Simulation summary

Formula, Space group, Case, Theory, Largest Ag–ligand distance in the first coordination shell [Å], (001) out-of-plane strain [%]
monoclinic Ag3Al5, "Cm, No. 8", (001) plane strained biaxially by +1%, DFT (r2SCAN), 2.952, -0.913